With r2SCAN meta-GGA, we obtain for interstitial C (C(i)) diffusion in dinickel silicide (Pnma) ((100) in-plane diffusion, highest-lying saddle configuration, carbon neighboured by 4 Ni and 2 Si) an energy ħω of the lower of the two C modes transverse to the diffusion path (frozen lattice) of 62 meV and a ħω of C (stiffer of two modes perpendicular to the path, fixed host) of 104 meV.

Calculations on the reaction O-H* + HfCl4 → O-HfCl3* + HCl at a full inhibitor layer of 3-hexyne (bound by hexyne + H* → C6H11*; 2.5 per nm²) on amorphous HfO2 surface with an OH density of 6.7 nm⁻² (at a gas pressure of 10 Pa, in a 1.19 nm² simulation cell) with transition-state theory on r²SCAN+rVV10 (remark: not checked against measurements; includes a rearrangement of the surface; one patch of a glass that a learned potential made; with estimated vibrations) yield a log10[k_des(product) (s⁻¹)] at 250 °C of 12.9 and a decadic logarithm of the reaction probability per incident molecule at 250 °C of -1.0.

Calculations on a C atom (in C2H5; bonded to 2 H and C, and to Ir of the surface) of reacted ZnEt2 (split into C2H5Zn (on Ir) and C2H5 (on Ir)) on Ir(111)-(2×2)-O (θ = 1/4, fcc sites) (at a coverage of 0.98/nm²) with RPBE ΔSCF on r²SCAN+rVV10 geometries (remark: its lab check passed, but had no case like this; other products may be lower) yield a C 1s core-electron binding energy (CEBE) from EF on a scale anchored to one measured line of 282.82 eV.

With transition-state theory on rev-vdW-DF2//r²SCAN+rVV10, we obtain for the reaction Si(nBu)(OH)3 → C4H11O3Si* + H* (by O-H scission; Si(nBu)(OH)3 = butyltrihydroxysilane) on bare Mo(110) (1.12 nm² cell, gas at 10 Pa) (remark: this method missed its lab check on sticking probabilities; with estimated vibrations) a log10 of the site-normalised net rate (s⁻¹) at 150 °C, parallel reactions not considered of 4.3, a log10 of the site-normalised net rate (s⁻¹) at 250 °C, parallel reactions not considered of 4.3, a log10 of the site-normalised net rate (s⁻¹) at 350 °C, parallel reactions not considered of 4.3 and a log10 of the site-normalised net rate (s⁻¹) at 450 °C, parallel reactions not considered of 4.2.

With transition-state theory on HSE06-D3(BJ)//r²SCAN+rVV10, we obtain for (cyclopentadienyl)tris(dimethylamido)hafnium adsorbed on a full inhibitor layer of 1,2,4-triazole (bound by triazole + OH* → C2H2N3* + H2O; 3.4 per nm²) on amorphous SiO2 surface with an OH density of 4.1 nm⁻² (at a gas pressure of 10 Pa, in a 1.45 nm² simulation cell) (remark: not checked against measurements; one patch of a glass that a learned potential made; the slab has a lower form; with estimated vibrations) a log10 θeq of the intact molecule at 250 °C, neglecting reactions of -7.5.

With PBEsol ΔSCF on r²SCAN+rVV10 geometries, we obtain for a C atom (bonded to 3 H and C; one of 2 alike) of intact adsorbed acetone on bare Ru(0001) (coverage 0.99 per nm²) (remark: not checked against measurements) a core-level C 1s binding-energy shift (relative to C bonded to 3 H and C in gaseous acetone, after adding the adsorbate-free surface's work function) of -1.61 eV.

Calculations on an ordered monolayer of the carboxylic acid C13H10O2 (R-COOH → RCOO* + H*, R = biphenyl-4-yl, H* on a surface anion) on clean α-Al2O3(0001) surface (molecules packed at 3.41 per nm², 2 to a cell) with rev-vdW-DF2 (remark: this kind of calculation missed its lab check) yield a molecular layer thickness, taken as the vertical distance from the uncoated surface's top atom to the layer's top atom, H not counted of 9.9 angstrom.

With PBEsol on rescaled r²SCAN geometries, we obtain for C migration by the interstitial mechanism in TiAl (P4/mmm) (remark: not checked against measurements; run without spin, though r2SCAN would give the crystal moments; reaching this path from the most stable site may cost more) a migration energy Em within the (001) plane excluding ZPE of 2.49 eV and a ZPE-corrected (001) in-plane migration barrier (ZPE from r2SCAN) of 2.45 eV.

With r²SCAN with half a core hole, we obtain for an O atom (of a hydroxyl; neighbours Zn at 2.03 Å (which has 4 O), Zn at 2.11 Å (5 O), In at 2.28 Å (5 O); H at 1.002 Å; 1.0 Å from the defect) at interstitial H (charge +1; as a hydroxyl; nearest metals Zn at 2.4 Å, Zn at 2.5 Å, Zn at 2.7 Å, Ga at 2.9 Å and In at 2.9 Å) in amorphous indium gallium zinc oxide with an atomic ratio of In:Ga:Zn = 1:3:6 (broadened by 1 eV, energy scale aligned to the experimental peak of ZnO) (remark: such values missed their lab check; a learned potential made the glass) a leading-edge position of the O K-edge XAS at σ_abs = 0.25 Mb of 533.58 eV, a center of mass of the O K-edge XAS spectrum between 528 and 548 eV of 539.78 eV and an energy of the absorption maximum in the single-peaked O K-edge spectrum of 539.8 eV.

Calculations on the reaction PH2* → PH* + H* on Rh(111) with r²SCAN+rVV10//rev-vdW-DF2 (remark: not checked against measurements; the slab's lower magnetic state isn't used) yield a reaction energy with each species adsorbed separately of -0.81 eV.

Calculations on a V(C) center in 4H-silicon carbide (at the k site of C, total magnetic moment 0 μ_B for q = +2 and 1 μ_B for q = +1) with HSE06 + one-dimensional multiphonon theory (remark: the carrier changes its orbital on the way; from an extrapolated curve; other routes probably dominate; such values missed their lab check badly, and real capture can be far faster) yield a direct multiphonon-emission cross section for conduction-band electron capture at 300 K, q = +2 of 3.4e-18 cm², a direct multiphonon-emission cross section for conduction-band electron capture at 150 K, q = +2 of 2.5e-18 cm², a direct multiphonon-emission cross section for conduction-band electron capture at 450 K, q = +2 of 6.6e-18 cm², a Cn (300 K, direct multiphonon capture, defect charge q = +2 before capture) of 6.7e-11 cm³/s and a local Arrhenius activation energy of the electron-capture cross-section σn at about 300 K, trap charge +2 before capture of 0.03 eV.

Calculations on the V(N)–Fe(Ga) complex in gallium nitride (charge +1, spin 5/2, about Cs symmetry, nucleus: Ga with 3 N at 1.93 to 1.94 Å, 3.21 Å from the atom with the most spin, mean of 2 alike) with DD-PBE0 on HSE06 geometries yield a CQ(⁶⁹Ga) of 49.0 MHz and a ∫(ρ↑ − ρ↓) dV over the atom's Voronoi cell of 0.046 electrons.

Calculations on regular In-O bond near the a-Al2O3/a-In3GaZn2O8 interface (1.7 Å into the amorphous In3GaZn2O8 from interface 1, total charge 0, reaction: In-O + H2 → In-H + H-O) with HSE06 + transition-state theory with a kT/h prefactor (remark: one path at one site in one model; not checked against measurements) yield a common logarithm of the forward rate coefficient in s⁻¹, with zero-point correction, at 125 °C of 7.7 and a common logarithm of the forward rate coefficient in s⁻¹, with zero-point correction, at 400 °C of 10.0.

With LAK on r²SCAN geometries, we obtain for an O atom (bonded to 4 In at 2.06 to 2.57 Å) in amorphous InGaZnO4 with a low mass density of 4.75 g cm⁻³ (quenched sample no. 3, free of defects) (remark: such values missed their lab check; a learned potential made the glass) an oxygen-17 quadrupolar coupling C_Q of 4.14 MHz.

Calculations on TaF3(ads) on Al3Ta(110) with Al termination with RPBE//rev-vdW-DF2 (remark: the same calculation in rev-vdW-DF2 missed its lab check on binding energies) yield a ΔG_ads (harmonic approximation, 200 °C, 10 Pa) of -1.02 eV, a ΔG_ads (harmonic approximation, 300 °C, 10 Pa) of -0.75 eV and a ΔG_ads (harmonic approximation, 400 °C, 10 Pa) of -0.48 eV.

Calculations on wurtzite AlN with 16.7% Mg and 16.7% Hf on the cation sublattice ((0001) layer biaxially strained by 0%, one Al32Mg8Hf8N48 quasirandom cell, no configurational averaging) with r²SCAN+rVV10 yield an average Born effective charge of N perpendicular to the c axis of -2.63 e and a mean Z*∥(N), parallel to c of -2.83 e.

With HSE06 on r²SCAN geometries, we obtain for an O atom (bonded to 1 In, 2 Ga and 1 Zn at 1.88 to 2.49 Å) in amorphous indium gallium zinc oxide with an atomic ratio of In:Ga:Zn = 4:1:1 (quenched sample no. 2, free of defects) (remark: such values missed their lab check; a learned potential made the glass) an oxygen-17 quadrupolar coupling C_Q of 4.99 MHz.

Calculations on the polar Pca2₁ phase of Hf0.5Zr0.5O2 with 6.25 cat.% Ge ((111) film biaxially strained by -1%, one Hf15Zr15Ge2O64 SQS, P reversal in 32 f.u., lowest path found, path unconstrained) with r2SCAN meta-GGA (remark: not checked against measurements) yield an activation barrier for ferroelectric switching of 11.0 meV per formula unit.

Calculations on the gas-phase reaction AlEt3(AsH3) → AlEt3 + AsH3 with a collision-limit estimate on r²SCAN-D4//PBE0-D3(BJ) (remark: not checked against measurements; at the collision or kT/h limit) yield a log₁₀ of the upper-bound high-pressure-limit rate coefficient in s⁻¹ at 200 °C of 13.0.

With a collision-limit estimate on CCSD(T)//PBE0-D3(BJ), we obtain for the gas-phase reaction Al(tBu)3 → Al(tBu)2 + tBu (remark: not checked against measurements) a log₁₀ of the upper-bound high-pressure-limit rate coefficient in s⁻¹ at 200 °C of -9.8, a log₁₀ of the upper-bound high-pressure-limit rate coefficient in s⁻¹ at 300 °C of -4.4 and a log₁₀ of the upper-bound high-pressure-limit rate coefficient in s⁻¹ at 400 °C of -0.7.

Calculations on the aqueous equilibrium [Cu(NO3)(H2O)5]⁺ ⇌ [Cu(NO3)(OH)(H2O)3] + H2O + H⁺ (ligand, in any protonation state: nitrate) with ωB97M-V/C-PCM//B3LYP-D4 with no outer waters and a literature proton hydration energy (remark: the same calculation in ωB97M-V/SMD missed its lab check) yield an ionisation constant pKa at 25 °C of 3.1.

Calculations on an H atom (neighbours Ga at 1.77 Å (which has 4 O); nearest O at 1.86 and 2.54 Å) at interstitial H (charge 0; as H on metal; nearest metals Ga at 1.8 Å, Ga at 2.3 Å, Ga at 2.7 Å, Ga at 3.0 Å and Ga at 3.0 Å) in Ga2O3 (amorphous) with HSE06 on r²SCAN geometries (remark: a learned potential made the glass; this form is never the stable one in HSE06) yield an isotropic hyperfine coupling a_iso(¹H) of 887 MHz, a principal hyperfine parameter Aii of ¹H (smallest in magnitude) of 879 MHz, a second-strongest principal hyperfine coupling to the hydrogen-1 nucleus of 887 MHz and a ¹H hyperfine interaction along the principal axis of strongest coupling of 895 MHz.

Calculations on the isolated neutral N–Pt diatomic system (spin treatment: unrestricted, state: lowest found) with scalar-relativistic r²SCAN yield a net number of unpaired electrons at 0.2 Å of 1, a net number of unpaired electrons at 0.25 Å of 1, a net number of unpaired electrons at 0.3 Å of 1, a net number of unpaired electrons at 0.35 Å of 1, a net number of unpaired electrons at 0.4 Å of 3 and a net number of unpaired electrons at 0.45 Å of 3.

With r²SCAN-D4//PBE0-D3(BJ), we obtain for the gas-phase reaction Ge(NEt2)4 + H2O → Ge(NEt2)3(OH) + HNEt2 (remark: not checked against measurements) a ΔrH(298 K) of -34.5 kJ mol⁻¹.